First-principles data

compound  symmetry  method  result
Ag5AlCl8  I-4m2  r²SCAN+rVV10  mean electron effective mass 0.50 electron masses
LiTl3Mn2Br9  P-3m1  r²SCAN+U+rVV10  site moments (Mn) 4.28 μB
MoPt2  Immm  r2SCAN  absorption of a small sphere in water (400 to 700 nm) 6.9 μm²/μm³; absorption of a small sphere in water (700 to 1350 nm) 3.1 μm²/μm³
Y5Sc4In4  I4/m  r2SCAN  mean Bader basin volume (Y) 21.5 Å³; mean Bader basin volume (Sc) 16.2 Å³; mean Bader basin volume (In) 45.0 Å³
CsLiRuCl6  P312  r²SCAN+rVV10  mean electron effective mass 9.30 electron masses
TlH2AsO4  I-42d  r2SCAN  energy above hull 13 meV/atom; cohesive energy 3.79 eV/atom; density 5.18 g/cm³; formation energy with spin-orbit coupling -1.141 eV/atom
PdCd2In  P63/mmc  r2SCAN  plasma frequency 6.39 eV; rms Fermi velocity 11.3 ×10⁵ m/s; resistivity times mean free path 14.1 ×10⁻¹⁶ Ω m²; lowest plasma frequency 4.70 eV; highest plasma frequency 7.08 eV; resistivity times mean free path along best axis 12.0 ×10⁻¹⁶ Ω m²
Cs2TcBr5Cl  I4mm  r²SCAN+rVV10 shifted to the HSE06 gap  onset of direct absorption at 1 per μm 2.98 eV; calculated onset above band gap 0.20 eV; onset of direct absorption at 10 per μm 3.04 eV; direct absorption at 589 nm 0.00 per μm; efficiency of an ideal solar cell 0.5 μm thick by direct absorption 5.0 %